Within r2SCAN+rVV10, CrNbTe5 (chromium niobium telluride) (P2_1/m) is found to have an electronic density of states N(EF) with SO coupling of 0.15 per eV per atom.
Ti4SnC2S (P-6m2) was studied in DFT (r2SCAN), where its electronic density of states N(EF) with SO coupling equals 0.45 per eV per atom.
the La-Au-In compound La4AuIn (P2_1/m) was studied in DFT (r2SCAN), where its electronic density of states N(EF) with SO coupling equals 1.00 per eV per atom.
Within DFT (r2SCAN), TlCu2ZrF8 (thallium copper zirconium fluoride) (C2/m) is found to have an electronic density of states N(EF) with SO coupling of 0.37 per eV per atom.
Within DFT (r2SCAN), Hf4Cu2O (hafnium copper oxide) (Fd-3m) is found to have an electronic density of states N(EF) with SO coupling of 0.61 per eV per atom and an atomisation energy per atom including spin-orbit effects of 5.89 eV per atom.
the Ba-Sn compound Ba3Sn5 (Cmcm) was studied in DFT (r2SCAN), where its electronic density of states N(EF) with SO coupling equals 0.46 per eV per atom.
Within DFT (r2SCAN), the Ta-Nb-Al compound Ta14NbAl (Cmmm) is found to have an electronic density of states N(EF) with SO coupling of 1.13 per eV per atom and an atomisation energy per atom including spin-orbit effects of 7.23 eV per atom.
the Ti-Cu-Sn compound TiCuSn2 (P4/nmm) was studied in DFT (r2SCAN), where its electronic density of states N(EF) with SO coupling equals 0.66 per eV per atom.
the Ag-Au-Ga compound Ag5Au2Ga2 (C2/m) was studied in DFT (r2SCAN), where its electronic density of states N(EF) with SO coupling equals 0.29 per eV per atom.
Sc6CrSb2 (scandium chromium antimonide) (P-62m) was studied in DFT (r2SCAN), where its electronic density of states N(EF) with SO coupling equals 0.28 per eV per atom.
Within DFT (r2SCAN), Au13Ge2 (P-1) is found to have an electronic density of states N(EF) with SO coupling of 0.27 per eV per atom.
Within DFT (r2SCAN), Hf3Co2Si3 (hafnium cobalt silicide) (Cmcm) is found to have an electronic density of states N(EF) with SO coupling of 0.51 per eV per atom and an atomisation energy per atom including spin-orbit effects of 5.98 eV per atom.
Within DFT (r2SCAN), U2Cu4As5 (uranium copper arsenide) (I4/mmm) is found to have an electronic density of states N(EF) with SO coupling of 0.55 per eV per atom.
Within DFT (r2SCAN), the Mg-In-Sn compound Mg2In6Sn (C2/m) is found to have an electronic density of states N(EF) with SO coupling of 0.43 per eV per atom.
Hf9W4Se (P63/mmc) was studied in DFT (r2SCAN), where its electronic density of states N(EF) with SO coupling equals 0.73 per eV per atom.
V2W4Al3C3 (vanadium tungsten aluminum carbide) (C2/c) was studied in DFT (r2SCAN), where its electronic density of states N(EF) with SO coupling equals 0.59 per eV per atom and its atomisation energy per atom including spin-orbit effects equals 6.30 eV per atom.
Within DFT (r2SCAN), the Ti-Ru-Sn compound TiRu4Sn3 (I4/mmm) is found to have an electronic density of states N(EF) with SO coupling of 0.13 per eV per atom.
Within r2SCAN+rVV10, the Ca-Au-Bi compound Ca2AuBi (P4/mmm) is found to have an electronic density of states N(EF) with SO coupling of 0.35 per eV per atom.
Within DFT (r2SCAN), Cu3OsCl8 (copper osmium chloride) (C222) is found to have an electronic density of states N(EF) with SO coupling of 0.35 per eV per atom and an atomisation energy per atom including spin-orbit effects of 3.12 eV per atom.
Ag3TeSe4 (C2/m) was studied in DFT (r2SCAN), where its electronic density of states N(EF) with SO coupling equals 0.52 per eV per atom.
RbMo2PoO8 (C2/c) was studied in DFT (r2SCAN), where its electronic density of states N(EF) with SO coupling equals 0.30 per eV per atom.
the Ca-Sc-Pt compound CaSc3Pt8 (R3m) was studied in DFT (r2SCAN), where its electronic density of states N(EF) with SO coupling equals 0.63 per eV per atom and its atomisation energy per atom including spin-orbit effects equals 5.60 eV per atom.
W2P3 (tungsten phosphide) (C2/m) was studied in DFT (r2SCAN), where its electronic density of states N(EF) with SO coupling equals 0.32 per eV per atom and its atomisation energy per atom including spin-orbit effects equals 5.45 eV per atom.
Sc2FeIr5B2 (scandium iron iridium boride) (P4/mbm) was studied in DFT (r2SCAN), where its electronic density of states N(EF) with SO coupling equals 0.25 per eV per atom and its atomisation energy per atom including spin-orbit effects equals 6.49 eV per atom.